Al3Ir (P63/mmc), isolated [0001] wire in vacuum, 0.63 nm in diameter,, 16-atom Al12Ir4 repeat unit / r²SCAN / share of the bulk's bonds lost in the ideal cut (bonds of up to 3.06 Å) 43 % / share of undercoordinated atoms in the ideal cut 100 %
monoclinic hafnium(IV) oxide (P21/c), nearest-neighbor H_i–Sn_Hf pair, net magnetization 0 μB (q = -1), 1 μB (q = -2), metastable geometry for q = -2 / DD-r2SCAN (remark: one charge is never the lowest (negative U); the pair isn't bound at some charges; from an extrapolated curve; such values missed their lab check) / relaxation energy (charge -2, from the geometry of charge -1) 1.13 eV / Huang Rhys factor (charge -2, from the geometry of charge -1) 25
hydroxyl-covered (0001) face of alpha-Al2O3 with 15.3 bridged OH groups/nm², band of the twist of CH2 bonded to C and Si (mixed with the rock of CH3 bonded to C; one mode per cell) at the reacting site after the step O-H* + Si(nPr)Cl3 → O-Si(nPr)Cl2* + HCl, 1.4 nm² per periodic cell / GGA-PBEsol (remark: such values missed their lab check in r2SCAN+rVV10; the product may have lower forms) / harmonic wavenumber 983 cm-1
Mo(CO)6 on clean Ti(0001), molecular adsorption, coverage 0.84 nm⁻² / vdW-DF2 (remark: the same calculation in r2SCAN+rVV10 missed its lab check; at best metastable, as a reacted form is lower in r2SCAN+rVV10) / adsorption energy (negative if bound) -8.13 eV
Al(Me-amd)(C2H5)2(a) → Al(C2H5)2(a) + Me-amd(a) over RuAl(110) with Al/Ru termination, Me-amd: N,N'-dimethylacetamidinate / rev-vdW-DF2 (remark: this method missed its lab check) / activation barrier from the adsorbed reactant 0.24 eV / energy of the transition state relative to the gas-phase reactant -2.14 eV
added Li atom in a-W39Si23N38, atom relaxed after insertion at the largest voids, unweighted mean over sites / PBEsol on r2SCAN geometries (remark: not checked against measurements; a learned potential made the glass; the glass settled further at some sites) / solution energy (against bulk Li) -1.37 eV
lone Mn atom adsorbed on Ag(111) with both in-plane lattice constants expanded by 1.5% / GGA-PBEsol (remark: not checked against measurements) / hopping diffusion barrier in the easiest direction 0.056 eV
amorphous InGaZnO4 with a low mass density of 5.24 g cm⁻³, Ga atom (with a share of the trapped electrons; neighbours O at 1.85, 1.93 and 1.98 Å; nearest metal Ga at 2.55 Å; 1.46 Å from the defect) at an O vacancy (charge 0; the missing O was bonded to 2 Ga and 1 Zn; nearest metals Ga at 1.3 Å, Ga at 1.5 Å, Zn at 3.1 Å, Ga at 3.9 Å and In at 3.9 Å) / r2SCAN ΔSCF (remark: not checked against measurements; a learned potential made the glass) / core-level Ga 2p binding-energy shift (relative to its element's mean in the defect-free film) -0.52 eV
uncovered (100) face of copper, surface Cu atom (bonded to H and 8 Cu; level with the adsorbate-free surface's top heavy atom) beside reacted SiH3(NiPr2) (split into C6H16NSi (on Cu) and H (on Cu)), at a coverage of 0.99/nm² / r2SCAN+rVV10 (remark: other products may be lower) / bond length Cu-H 1.64 Å / shortest bond length Cu-Cu 2.50 Å / longest bond length Cu-Cu 2.55 Å
Si–Si bond scission by NH2O⁻ in water for the silicon model cluster SiH(OH)2–SiH3, 3 additional explicit H₂O, etchant at 1 mol L⁻¹, associative reaction path / PBE0-D3(BJ)/SMD//B3LYP-D4 (remark: this method missed its lab check; the change with temperature is unreliable) / log10 of the Eyring rate per bond in s⁻¹ (80 °C, 1 mol/L of etchant) 6.7
uncovered (110) face of tantalum, O atom (in CO; bonded to C, and to 2 Ta of the surface) of reacted W(CO)6 (split into C5O5W (on Ta) and CO (on Ta)), at a coverage of 0.81/nm² / r2SCAN+rVV10 (remark: other products may be lower) / bond length O-C 1.35 Å / shortest bond length O-Ta (to the surface) 2.16 Å / longest bond length O-Ta (to the surface) 2.20 Å / height above the adsorbate-free surface's top heavy atom 1.6 Å
amorphous Ga-Zn mixed oxide with a molar Ga-to-Zn ratio of 2:1, O atom (bonded to 3 Ga at 1.84 to 1.93 Å), quenched sample no. 8, free of defects / LAK on r2SCAN geometries (remark: such values missed their lab check; a learned potential made the glass) / quadrupole coupling C_Q of ¹⁷O 4.70 MHz
MoI4* → MoI3* + I* on Mo(110) precovered with 3.6 C2H5/nm², slab cell with a surface area of 1.12 nm² / harmonic transition-state theory on rev-vdW-DF2 (remark: this method missed its lab check on clean surfaces' barriers; an adsorbed state may be short-lived; it may split as it lands; the barrier may be too high, as the path starts above the reactants' lowest state; the saddle has no imaginary mode on a rigid slab; the layer rearranges into a higher form than its reference, and a lower one may exist; may be too fast, as any rise to the separated fragments isn't counted) / log10 of the forward rate constant in s⁻¹ (200 °C) 9.1 / log10 of the forward rate constant in s⁻¹ (300 °C) 9.7 / log10 of the forward rate constant in s⁻¹ (400 °C) 10.2
NH2NH adsorbed on Ru(0001) precovered with 2.9 tmm per nm², 1.02 nm² cell, tmm: trimethylenemethane / rev-vdW-DF2 / net Bader charge on the adsorbate -0.33 e / work function change on adsorption -0.36 eV / highest harmonic wavenumber of the adsorbate 3313 cm-1
zinc monoxide, point defect N_O, 1 × 10^20 defects per cm^3, each with charge +1 and 2 unpaired electrons, no scattering by free carriers, mean over crystal directions / PBEsol (partly with r2SCAN force constants) + T-matrix and Boltzmann transport (remark: the same calculation in r2SCAN missed its lab check on dopants that give free carriers; leaves out scattering by the defect's spin or reorientation; from a small supercell, whose images affect the defect strongly; sensitive to a small gap between the defect's levels) / lattice thermal conductivity at 300 K (with only the defect's mass change) 46.4 W/(m K)
first intermediate in the aqueous cleavage of the Si-Si bond of SiF2-Si on an edge of a ten-atom cage cut from silicon and capped with H, as on a (100) face (a cluster model of silicon) by HF with H3O⁺, 3 further explicit waters, etchant at 1 mol/L, its parts already together, associative path; at this point: adduct / ωB97M-V/SMD//B3LYP-D4 / Si-Si Wiberg bond order (bond to the leaving group) 0.91 / intrinsic atomic orbital charge on the central Si 1.20 e / intrinsic atomic orbital charge on the leaving Si -0.04 e